First-principles data

compound  space group  functional  D(E) averaged from about 0.4 eV below to about 0.4 eV above EF [states/eV per atom]
orthorhombic La₃Ni₄Si₄  Immm  LDA  0.794